Ru7Co [Fm-3m] was studied in r2SCAN, where its volume per atom equals 13.2 Å³/atom. FeCu2Ga4 [I4/mmm] (-1% biaxial strain in the (100) plane) was studied in HSE06, where its volume per atom equals 13.9 Å³/atom.